Calculations on intermetallic V2Cr3 (I4/mmm, No. 139) (-3% biaxial strain in the (001) plane, other dimensions held) with r2SCAN-L yield an electronic density of states near the Fermi level (within about 0.2 eV) of 0.630 states/eV per atom, an elastic strain energy of 42.92 meV/atom and an average in-plane stress (σ_xx + σ_yy)/2 (tensile > 0) of -20.11 GPa.